First-principles data

trigonal SnTl2F6 (P-3m1, no. 164) (at the lattice parameters of Cs2SnF6) was studied in DFT (PBE), where its mean distance between the thallium site and the 12 closest atoms equals 3.262 Å.